Calculated properties

crystal, space group, case, method, mean atomic volume [A^3/atom]
Ti0.25Hf0.75Si, "Pnma, No. 62", chemically disordered alloy, r²SCAN, 16.4
Ti5NbC6, "C2/m, No. 12", -, r²SCAN, 10.3
Cu2ZnSn0.875Ge0.125S4, "Pmn21, No. 31", chemically disordered alloy, r²SCAN, 19.7
C0.967Sn0.033, "Fd-3m, No. 227", chemically disordered alloy, r²SCAN, 6.2